DFT results

At the DFT-LDA level, TiRhIrIn in No. 216 shows a density of states within about 0.2 eV of the Fermi level of 0.932 states/eV per atom and a mean Fermi velocity of 2.564 10⁵ m/s.

According to rVV10, Sn2Te3 in No. 164 has a density of states within about 0.2 eV of the Fermi level of 0.465 states/eV per atom.